compound	case	theory	remark	result
TiO2 in the rutile structure with Y on 4 of the Ti sites and vacancies on 2 of the O sites in 8 formula units	lowest-energy configuration found, zero stress, space group P1	PBEsol	not checked against measurements; the rutile cell is probably only metastable	avg. bond distance for Y 2.271 Å; shortest bond distance involving yttrium 2.194 Å; effective number of nearest neighbors around Y 6.4; maximum Y displacement from the ideal position 0.45 Å; avg. bond distance for Ti 1.891 Å; shortest bond distance involving titanium 1.757 Å
4H polytype of YScO3	P31c, cell relaxed at zero pressure	r2SCAN+rVV10	not checked against measurements; the 4H hexagonal cell is probably only metastable; the 4H hexagonal cell's phonons weren't tested	avg. bond distance for Y 2.290 Å; effective number of nearest neighbors around Y 5.7; avg. bond distance for Sc 2.100 Å; effective number of nearest neighbors around Sc 5.7
anatase TiO2 with 2 Y for Ti and 1 O vacancy in 16 formula units	lowest arrangement found, stress-free, space group P1	r2SCAN+rVV10	not checked against measurements; the anatase cell is probably only metastable	avg. bond distance for Y 2.207 Å; effective number of nearest neighbors around Y 5.7; avg. bond distance for Ti 1.934 Å; effective number of nearest neighbors around Ti 5.6